DFT results

PbF + O⁻ channel of DEA to gaseous PbOF
functional: r2SCAN-D4//ωB97X-D3(BJ)
remark: not checked against measurements
0 K thermochemical limit for the reaction: 1.41 eV

zinc-blende Si0.5Ge0.5 (F-43m), carbon incorporated on the silicon sublattice (CSi), an ordered alloy, charge 0, atom: C with 4 Ge at 2.10 Å, part of the defect
functional: r2SCAN ΔSCF
remark: such values missed their lab check; metastable, as the same atoms form a lower defect; one k-point can split like atoms by about 0.3 eV
C 1s XPS chemical shift vs. interstitial C (q = 0): 2.38 eV
C 1s initial-state CLS vs. C_i (q = 0): 2.64 eV
final-state contribution to the C 1s core-level shift relative to interstitial C in charge state 0: -0.26 eV

La-doped wurtzite AlN with La on 16.7% of cation sites, (0001)-oriented film at -2% biaxial strain, single Al40La8N48 special quasirandom structure
functional: GGA-PBEsol
remark: the same calculation in r2SCAN+rVV10 missed its lab check
k_t^2: 2.6 %

HfO2/SiO2 (La-doped) on Si(001), Si dangling bond (backed by two Si and one O) (charge +1; 0.9 Å into the Si from the Si/SiO2 interface at the channel's upper face; nearest its centre are Si at 0.0 Å, O at 1.6 Å and Si at 2.3 Å) in a stack
functional: PBEsol on HSE06 geometries
remark: atoms' shifts narrowly missed their lab check; one small model of the interface
mean initial-state Si 2p core-electron binding energy shift (ΔCEBE) induced by the defect on 2 atoms lying 3.9 Å from its centre, the lower in value of 2 classes at that radius: 0.29 eV
defect-induced chemical shift of the silicon 2p binding energy (initial state, one atom, higher-valued of 2 environments at 3.9 Å from the defect centre): 0.36 eV
defect-induced initial-state O 1s core-level shift for one atom 3.9 Å from the defect center: 0.11 eV
defect-induced initial-state O 1s core-level shift for one atom 4.0 Å from the defect center: 0.24 eV
defect-induced ΔE_B(Si 2p) (initial state, one atom 4.0 Å from the defect center, lower of 2 distinct values there): 0.27 eV
defect-induced chemical shift of the silicon 2p binding energy (initial state, one atom, higher-valued of 2 environments at 4.0 Å from the defect centre): 0.36 eV

H-terminated Si(110) except at the reaction site, reaction GeH3Cl(g) → GeH3* + Cl* (dissociative adsorption) at two bonded surface atoms (bare Si and bare Si), 1.25 nm² surface cell
functional: transition-state theory on rev-vdW-DF2//r2SCAN+rVV10
remark: r2SCAN+rVV10 missed its lab check on barriers
lg(r/s⁻¹) per free surface site, gas → TS, 1 Torr, 400 °C: 4.0
lg(r/s⁻¹) per free surface site, gas → TS, 1 Torr, 600 °C: 3.5
lg(r/s⁻¹) per free surface site, gas → TS, 1 Torr, 800 °C: 3.2
lg(r/s⁻¹) per free surface site, gas → TS, 1 Torr, 1000 °C: 3.0
log₁₀ of the first-order rate constant for reaction from the adsorbed state, in s⁻¹, at 400 °C: 11.7
log₁₀ of the first-order rate constant for reaction from the adsorbed state, in s⁻¹, at 600 °C: 11.8

titanium disilicide (Fddd), freestanding [100]-oriented nanowire, 1.21 nm in diameter,, bulk lattice parameters ordered a < b < c, periodic unit Ti13Si26 with 39 atoms, at 300 K, I ∥ wire axis
functional: PBEsol on rescaled r2SCAN geometries
remark: not checked against measurements; partly reconstructed from the ideal cut
ballistic-limit conductance (chemical potential shift Δμ = -0.2 eV): 5.87 G₀
ballistic-limit conductance (chemical potential shift Δμ = -0.1 eV): 6.02 G₀
ballistic-limit conductance (chemical potential shift Δμ = +0.1 eV): 4.57 G₀
ballistic-limit conductance (chemical potential shift Δμ = +0.2 eV): 5.00 G₀

Sn-for-Ti substitution at the (100) 180° domain wall of tetragonal PbTiO3, coherently strained on SrTiO3, defect in the 0 charge state at (0.5, 0.5, 0.5) of the non-polar reference cell, areal defect density on the wall 1/65 Å⁻²
functional: r2SCAN+rVV10
shortest tin bond at the most stable domain-wall position: 2.01 Å
Sn Bader charge at the energetically favored wall site: 2.60 e
minimum Sn bond length in the lower-energy domain: 2.00 Å
Bader charge on Sn in the energetically favoured domain: 2.59 e

clean Ru(0001), reaction [C2H3O2]* + HfCpCl3 → Cl* + [C2H3O2]Hf(C5H5)Cl2* (HfCpCl3 = trichloro(cyclopentadienyl)hafnium) at a full inhibitor layer of acetic acid (bound by AcOH → C2H3O2* + ½ H2; 7.6 per nm²), 1.57 nm² slab cell, gas phase at 10 Pa
functional: transition-state theory on r2SCAN+rVV10
remark: not checked against measurements; a higher saddle may lie on the way; a product has no bond to the surface, and might desorb; with estimated vibrations
log10 of the rate constant of the reverse reaction in s⁻¹ at 250 °C: -13.6

restructured amorphous Al2O3 bearing OH groups, of which 0.9 per nm² have been replaced with chlorine, reaction OH(surface) + HCl(g) → Cl(surface) + H2O(g), 1.11 nm² surface cell
functional: rev-vdW-DF2//r2SCAN+rVV10
remark: not checked against measurements; one patch of a glass that a learned potential made
ΔE_r averaged over coverage from 0 to this value: -0.34 eV

gas-phase dissociative ionization e⁻ + IrMeCl → IrMe⁺ + Cl + 2 e⁻
functional: CCSD(T)//ωB97X-D3(BJ)
remark: not checked against measurements; a ground state's spin is unsure
0 K thermochemical limit for the reaction: 11.60 eV

bare TiN(100), surface Ti atom (bonded to 5 N, and to C of the adsorbate; 0.1 Å above the adsorbate-free surface's top heavy atom) beside intact adsorbed pyridine, coverage 0.86 per nm²
functional: r2SCAN ΔSCF on r2SCAN+rVV10 geometries
remark: its lab check passed, but had no case like this; its calibration, in a metal, may not carry over
Ti 2p3/2 core-electron binding energy (CEBE) from E_F on a scale anchored to one measured line: 455.02 eV

amorphous In-Ga-Zn oxide (In:Ga:Zn = 1:3:2), Zn atom (bonded to 5 O; to 4 O without the defect; 2.61 Å from the defect) at interstitial H (charge -1; as a hydroxyl; nearest metals Ga at 2.4 Å, Zn at 2.6 Å, In at 2.9 Å, Zn at 3.0 Å and Zn at 3.0 Å)
functional: LAK on r2SCAN geometries
remark: such values missed their lab check; a learned potential made the glass; metals trap two of the electrons, and in HSE06 such forms are almost never as stable as charge +1; includes a lasting rearrangement of the glass; the sign means little, as η is near 1
⁶⁷Zn NMR quadrupolar coupling parameter C_Q: 12.3 MHz

aluminum (Fm-3m), neutral monovacancy (VAl)
functional: r²SCAN
remark: not checked against measurements
formation energy E_f: 0.78 eV
expt.: Al (fcc, Fm-3m): vacancy formation energy = 0.66 eV (monovacancy, quenching)

the aqueous cleavage of the Si-N bond of Si(OH)3-NH2 (a cluster model of silicon nitride) by acid hydrolysis with H3O⁺, 4 further explicit waters, etchant at 1 mol/L, associative path
functional: r2SCAN-D4/SMD//B3LYP-D4
remark: this method missed its lab check; the change with temperature is unreliable; ωB97M-V's Si-N barriers are far below those from measured etch rates
log₁₀(k_TST/s⁻¹) per bond (80 °C, [etchant] = 1 M): 9.2
log₁₀(k_TST/s⁻¹) per bond (160 °C, [etchant] = 1 M): 9.9

bare (010) surface of NiSi (space group Pnma, b < a and b < c), surface Ni atom (bonded to H and 4 Si; 0.1 Å above the adsorbate-free surface's top heavy atom) beside intact adsorbed SiH3Cl, adsorbed at an areal density of 0.89/nm²
functional: r2SCAN on r2SCAN+rVV10 geometries
remark: the thin slab distorts; the surface is metastable, as it has a lower form; partly dissociated, with a bond stretched by over 18%; at best metastable, as a reacted form is lower
ground-state QTAIM charge of Ni: -0.38 e
QTAIM charge of Ni in the presence of the core hole, including the hole's charge: 0.00 e

van der Waals stack of two identically oriented H-MoTe2 monolayers arranged as AbA BcB, stacking written from the bottom layer up, anion sites capitalized
functional: optB86b-vdW
remark: not checked against measurements; sensitive to the choice of valence shells
interlayer separation measured between the facing planes of atoms: 3.445 Å

HfCp(NMe2)3 adsorbed on bare β-Mo2N(001), coverage 0.69 × 10¹⁴ cm⁻², molecular state
functional: r2SCAN+rVV10
remark: the surface is metastable, as it has a lower form
net charge of the adsorbed species by Bader partitioning: -0.39 e
work function shift upon adsorption: -1.01 eV

gas-phase reaction SiH3(NsBu2) → SiH(NsBu2) + H2
functional: transition-state theory on PBE0-D3(BJ)
remark: not checked against measurements
log10 k∞ (s⁻¹) at 200 °C: -13.2
log10 k∞ (s⁻¹) at 300 °C: -8.6
log10 k∞ (s⁻¹) at 400 °C: -5.3

aqueous [Cr(OH)(H2O)5]²⁺, octahedral, quartet
functional: ωB97M-V/SMD//B3LYP-D4 with 12 explicit outer waters
mean IAO-derived total charge carried by the outer-shell waters: 0.64 e

reaction Mo(CH2CHCH2)(Cp)* → Mo(Cp)* + CH2CHCH2* on Mo(111)
functional: r2SCAN+rVV10//rev-vdW-DF2
remark: the same calculation in rev-vdW-DF2 missed its lab check; the barrier may be too low, as DFT didn't follow the whole path
activation energy from the adsorbed reactant: 0.28 eV

gaseous N2, name: nitrogen
functional: r2SCAN-D4//ωB97X-D3(BJ)
remark: this method's mean absolute error is over its lab check's limit
vertical ionization energy: 15.58 eV

cobalt monosilicide (P2_13)
functional: PBEsol + non-self-consistent spin-orbit coupling on rescaled r2SCAN geometries
remark: not checked against measurements
bulk ballistic conductance per unit area along [010] at room temperature: 0.0743 ×10¹⁵ S/m²

gaseous MoClBr2⁺, triplet, cation of: dibromochloromolybdenum
functional: ωB97X-D3(BJ)
minimum stockholder (Hirshfeld) spin population at an individual Br atom: 0.03
highest Hirshfeld-partitioned spin population at a single Br center: 0.15

gaseous Mo(OEt)⁻, quintet, anion of: ethoxomolybdenum
functional: ωB97X-D3(BJ)
Hirshfeld charge of the molybdenum atom: -0.53 e
Hirshfeld charge of the OEt ligand: -0.47 e
Hirshfeld spin population on the Mo atom: 3.86
Hirshfeld spin population of the ethoxide ligand: 0.14

gaseous GaO2⁻, singlet, anion of: gallium dioxide
functional: ωB97X-D3(BJ)
harm. freq. (mode 1/4, ascending): 225 cm^-1
harm. freq. (mode 2/4, ascending): 228 cm^-1
harm. freq. (mode 3/4, ascending): 798 cm^-1
harm. freq. (mode 4/4, ascending): 946 cm^-1

the gas-phase abstraction CuCl + CH3 → Cu + CH3Cl
functional: PBE0-D3(BJ)//ωB97X-D3(BJ)
remark: the same calculation in ωB97M-V missed its lab check on transition metals' reaction enthalpies
heat of reaction ΔH at 298 K: 1.9 kJ mol⁻¹

tetragonal (P42/nmc) HfO2:Sr with Sr at a cation-site fraction of 3.12% and compensating V_O at an O-site fraction of 1.56%, epitaxially strained to the (111) plane of the polar phase at +1% biaxial strain, in its own lowest-energy orientation, single Hf31SrO63 SQS
functional: DFT-LDA
remark: the same calculation in r2SCAN+rVV10 missed its lab check; the tetragonal cell is distorted, and is tetragonal only on average
direction-averaged clamped-strain static permittivity: 27.4
static permittivity normal to the film at fixed strain, with its fourfold axis at about 55° to the film's normal: 23.7
minimum principal value of the static relative permittivity tensor at fixed strain: 21.4
intermediate principal value of the clamped static dielectric tensor: 25.9
largest principal static relative permittivity ε^S: 34.8

3C-silicon carbide, tellurium incorporated on the carbon sublattice (TeC), defect charge +2, carrier-phonon scattering not included
functional: PBEsol (partly with r2SCAN force constants) + T-matrix and Boltzmann transport
remark: the same calculation in r2SCAN missed its lab check on dopants that give free carriers; the defect's scattering is probably a little low; may not be converged in the phonon mesh; rough, as it's largely extrapolated to long waves
κ_lat(300 K) at a defect concentration of 1×10²¹ cm⁻³: 49.7 W/(m K)

amorphous GaZnO_x (Ga/Zn = 1/5), O atom (bonded to 4 Zn; 3.45 Å from the defect) at an O vacancy (charge +2; the missing O was bonded to 4 Zn; nearest metals Zn at 2.3 Å, Zn at 2.7 Å, Zn at 2.8 Å, Zn at 3.4 Å and Zn at 3.7 Å)
functional: HSE06 on r2SCAN geometries
remark: such values missed their lab check; a learned potential made the glass; the sign means little, as η is near 1
oxygen-17 quadrupolar coupling C_Q: -2.09 MHz

hydrogenated amorphous silicon carbonitride (SiCN:H) with 39% H (modelled as Si36N22C28H54), one HF molecule, at one cell's lowest site, centred 1.76 Å from the nearest atom of the undisturbed glass, closest contact H to N 1.41 Å
functional: r2SCAN on r2SCAN+rVV10 geometries
remark: not checked against measurements; the glass is a bond-switching model; for the intact gas, which may also react with the glass
insertion energy (from the gas phase, negative when bound): -0.63 eV

clean Cu(111), RuO4 adsorbed on a full inhibitor layer of HCOOH (bound by HCOOH → CHO2* + ½ H2; 6.7 per nm²), 1.48 nm² slab cell, gas phase at 10 Pa
functional: transition-state theory on optB88-vdW//r2SCAN+rVV10
remark: not checked against measurements; the inhibitors move aside, over an unknown barrier; with estimated vibrations
log10 θ_mol,eq (fractional, non-reactive) at 250 °C: -2.3

gas-phase reaction CrO2Cl2 + NH3 → CrO2Cl(NH2) + HCl
functional: PBE0-D3(BJ)
absolute value of the TS imaginary frequency: 498 cm^-1
transition-state N-H bond length (bond being broken): 1.191 Å
transition-state Cr-Cl bond length (bond being broken): 3.222 Å
d_TS(Cl-H), forming bond: 1.626 Å
d_TS(Cr-N), forming bond: 1.931 Å